First-principles data

| Crystal | System | Functional | Remark | Height of the +1/0 charge-state transition level above the valence band maximum of monoclinic HfO₂ [eV] |
|---|---|---|---|---|
| H interstitial near the m-HfO₂(001)/a-SiO₂ interface | 1.6 Å into the amorphous SiO2 from interface 1, bonded to 1 O at charge +1, bonded to 1 Si at charge -1 | r2SCAN meta-GGA | one site in one model; one charge is only metastable; includes a wider rearrangement of the stack; the H stays a proton, with its electrons on the stack's own atoms; the same calculation in HSE06 missed its lab check | 4.59 |